Simulation summary

Crystal; Space group; Method; Remark; Energy of mixing from Fe4CoNi2 and Ru4CoNi2 in the Fmm2 structure [meV/atom]
FeRu3CoNi2; Amm2, orthorhombic; PET-OMat-S (machine-learned potential); doubtful: the cell and its end members may not have kept one structure; 24.38